First-principles data

| formula | functional | remark | site-to-site standard deviation of the lowest H hopping barrier, metal-to-metal hops, q = +1 [eV] | site-to-site spread (SD) of the lowest single-jump barrier, metal-site H to OH, q = +1 [eV] |
|---|---|---|---|---|
| substitutional H on an O site (H_O) in amorphous InGaZnO$_{4}$ quenched at 3 K/ps | r2SCAN | a learned potential made the glass; not checked against measurements; in r2SCAN it would probably ionise first at some sites | 0.71 | 0.26 |